Sr$_{2}$IrPt$_{3}$Al$_{4}$ intermetallic (space group P$\bar{4}$m2, No. 115)
functional: HSE06
D(E) averaged from about 0.4 eV below to about 0.4 eV above E$_{F}$: 0.350 states/eV per atom

L12 TaCo$_{3}$, point defect Be$_{\mathrm{Co}}$, dopant: Be, 4.17%
functional: TM
D(E) averaged from about 0.4 eV below to about 0.4 eV above E$_{F}$: 0.846 states/eV per atom